First-principles data

With LDA, we obtain for AsCsNa2 (Fm-3m, cubic) an E_f of -0.4 eV per atom. With r2SCAN, we obtain for Ca2MoO6Sc (C2/m, monoclinic) (remark: doubtful: it includes the strain energy of another functional's geometry) an E_f of -3.1 eV per atom. Calculations on As2TiW (Pmc21, orthorhombic) with MS-B86bl (remark: doubtful: it includes the strain energy of another functional's geometry) yield an E_f of -0.5 eV per atom. Calculations on PbPo (Fm-3m) with r2SCAN yield an E_f of -0.4 eV per atom. With r2SCAN+rVV10, we obtain for MoSn2S5Se (Cm) an E_f of -0.5 eV per atom. With HSE06, we obtain for LiO8Ta3 (P21/c, monoclinic) (remark: doubtful: it includes the strain energy of another functional's geometry) an E_f of -2.9 eV per atom. Calculations on CrHg3 (I4/mmm, tetragonal) with PET-OMat-S (machine-learned potential) (remark: not the ground state) yield an E_f of 0.3 eV per atom. With SevenNet-l3i5 (machine-learned potential), we obtain for CeOF (P4/nmm) an E_f of -3.6 eV per atom. Calculations on AlMoNb2 (Pm-3m, cubic) with PET-MAD-S 1.6 (machine-learned potential) yield an E_f of -0.2 eV per atom. With LDA, we obtain for HfSe6SnTa (P3m1, trigonal) (remark: doubtful: it includes the strain energy of another functional's geometry) an E_f of -0.8 eV per atom. Calculations on Al5CoPd3Pt (Pmm2, orthorhombic) with r2SCAN yield an E_f of -0.8 eV per atom. Calculations on Lu2NaNbO6 (P21/c, monoclinic) with MACE-MPA-0 (machine-learned potential) yield an E_f of -3.2 eV per atom. Calculations on ordered Cd0.5Hg0.5Se0.5Te0.5 (Pmm2, orthorhombic) with r2SCAN yield an E_f of -0.4 eV per atom. With WC, we obtain for Ca2CoNPt (P4/mmm, tetragonal) (remark: doubtful: it includes the strain energy of another functional's geometry) an E_f of -0.7 eV per atom. Calculations on S7SeSn3Ti (R3m, rhombohedral) with r2SCAN yield an E_f of -0.7 eV per atom. With LDA, we obtain for In6SiSr2 (P-3m1, trigonal) (remark: doubtful: it includes the strain energy of another functional's geometry) an E_f of -0.3 eV per atom. With r2SCAN, we obtain for CaCoPtSi2 (I-4m2, tetragonal) an E_f of -0.8 eV per atom. With SCAN, we obtain for MgBePbGeAs4 (C2) (remark: doubtful: it includes the strain energy of another functional's geometry) an E_f of -0.2 eV per atom. Calculations on Co2FeNi (I4/mmm, tetragonal) with RPA@PBEsol (remark: doubtful: it includes the strain energy of another functional's geometry) yield an E_f of 0.0 eV per atom. Calculations on Nb2AgTe4 (P3m1) with LAK (remark: doubtful: it includes the strain energy of another functional's geometry) yield an E_f of -0.3 eV per atom. With PET-OMAD-S (machine-learned potential), we obtain for C4MoTa3 (I4/mmm, tetragonal) an E_f of -0.5 eV per atom. With PET-OMat-S (machine-learned potential), we obtain for ordered HgSe0.4Te0.6 (Immm, orthorhombic) an E_f of 0.0 eV per atom. Calculations on ordered Hg0.5Mg0.25Zn0.25Se (Ama2, orthorhombic) with r2SCAN yield an E_f of -0.7 eV per atom. Calculations on TaNbGe (P-62m) with HSE06 yield an E_f of -0.4 eV per atom.